First-principles data

interstitial H near the a-La2O3/a-HfO2 interface, within amorphous HfO2, 2.6 Å off interface 1, attached to 1 O in charge state q = +1, to 1 Hf and 2 La in charge state q = -1
functional: TASK
remark: one site in one model; shallow levels aren't counted; its depth differs with its charge
energetically favored charge state with the Fermi level at the top of the valence band of amorphous La2O3: 1 e
stable defect charge for the Fermi level at the bottom of the conduction band of amorphous La2O3: -1 e